DFT results

## YSeF [P4/nmm], neutral F vacancy, 24-atom cell
DD-RSH-CAM results
calculated largest gap near E_F: 0.754 eV
calculated HOMO-LUMO energy gap ΔE_HL: 0.646 eV
net spin magnetic moment per cell: 1 Bohr magnetons
largest local magnetic moment (spin contribution): 0.054 Bohr magnetons